rhombohedral Cu2 Ni1 Ru1(11-20) surface in R3m, no. 160, 6.4 Å thin film by PBEsol -> work function 4.6 eV
fcc Ir in Fm-3m by BLYP -> density of states within about 0.4 eV of the Fermi level 1.102 states/eV per atom
TiIrAu, (100) film, about 13 Å thick (on the ordered crystal's own axes), with Ag for the outermost Au by PBEsol -> mean distance to the nearest neighbour 2.638 Å, height between the outermost atoms 11.74 Å, distance from a replaced site to the nearest atom of the rest of the film 2.787 Å
wurtzite-stannite MgCu2SiSe4, W dopant on a Si site (WSi), 25% W-doped by HSE06 -> theoretical widest gap near the Fermi level 1.543 eV, theoretical gap between filled and empty levels 1.543 eV, net spin moment of the cell 2 μB, largest spin moment on one atom 1.299 μB
LaCu2Au in Cmcm by PBEsol -> density of states within about 0.4 eV of the Fermi level 0.533 states/eV per atom, shear modulus (Hill average) 24.73 GPa, Young's modulus (Hill average) 67.67 GPa, highest zone-centre vibration of the computed cell 191.0 cm⁻¹, energy of mixing from LaAu3 and LaCu3 in the P63/mmc structure -27.52 meV/atom, Poisson's ratio (Hill average) 0.368
monoclinic C1 S2 Se3 Y6 in C2/m, no. 12 by HSE06 -> theoretical band gap 0.0 eV
hexagonal Cu1 La3 Se7 Si1 in P6_3, no. 173, Br dopant on a Se site (BrSe) (site 2 of 3), 1 out of 14 by PBEsol -> substitution energy 0.7 eV
monoclinic O4 Sc1 Ta1 in P2_1, no. 4 by r²SCAN -> mean distance from Sc to its 7 nearest neighbours 2.169 Å
monoclinic Ag1 O2 Pd1(100) surface in C2/m, no. 12, 11.5 Å thin film by PBEsol -> surface energy 1.0 J/m²
monoclinic In4 S1 Se2 Te3 in Cm, no. 8, Br dopant on a Te site (BrTe) (site 1 of 3), 1 out of 9 by SOGGA (remark: doubtful: it includes the strain energy of another functional's geometry) -> substitution energy -1.3 eV
tetragonal C1 Ge3 Si4 in P-4m2, no. 115, neutral vacant C site (VC), 64-atom supercell, elemental reference states by optPBE-vdW (remark: doubtful: it includes the strain energy of another functional's geometry) -> formation energy 0.2 eV
As1 Sc1, (001) surface slab, thickness of about 14 Å, with substitution of the outermost Sc by Ti by HSE06 -> density of states within about 0.2 eV of the Fermi level 0.492 states/eV per atom